DFT results

Compound; Symmetry; Case; Method; Remark; Result
rhombohedral TaCr₃Si₄; No. 146; -; DFT-PBEsol; -; atomic volume 12.8 A^3/atom
trigonal Ga₂AlP₂Sb; No. 156; constrained to the Ga₂AlAs₂Sb lattice; DFT-PBEsol; -; incompressibility 49 GPa
monoclinic Hf₃ZrC₂N₂; No. 6; under uniaxial strain of +0.5% in the [001] direction; DFT-PBEsol; -; "longest N–X distance (X = first-shell neighbor) 2.319 Å; average transverse strain -0.110 %"
Hg2MgSe2Te; Immm; -; PET-MAD-S 1.6 (machine-learned potential); -; atomic volume 24.6 A^3/atom
Sr2TiSnO6; I4/m; -1.6% uniaxial strain along [100]; DFT-PBEsol; -; "energy difference ΔE with respect to the unstrained lattice 2.290 meV atom⁻¹; σ_uniaxial (tensile > 0) -3.688 GPa"
orthorhombic Li₈BaSrB₄O₁₂; No. 65; -; MACE-MPA-0 (machine-learned potential); without LO-TO splitting; highest Γ-point phonon frequency 1263 cm^-1
trigonal HfTi₂ZrN₄; No. 156; at 4.5 GPa; DFT-PBE; -; "unit cell dimension a 3.049 Å; lattice parameter c 10.55 Å; theoretical density 8.239 g/cm3; mean NN distance 2.188 Å; mean Zr-site bond distance (CN = 6) 2.249 Å"
InGaS2; -; sheet, +1% biaxial strain in its plane; RPBE; -; effective mass of electrons 0.23 m₀
trigonal NbSi₅C₆; No. 156; -; MACE-MPA-0 (machine-learned potential); -; lowest zone-center optical phonon frequency (negative if imaginary) 87.09 cm^-1
trigonal SnGe₂SeTe₂; No. 164; -; DFT-r2SCAN; doubtful: the gap is so narrow that the bands may be crossed or inverted; calculated E_g 0.05 eV
tetragonal Hf₂SnSiO₈; No. 119; biaxial ε_∥ = +1.5%, (001) plane; LAK; -; atomic volume 12.3 A^3/atom
orthorhombic Mn₂GaB; No. 31; -; DFT-PBEsol; -; calculated E_g 0.00 eV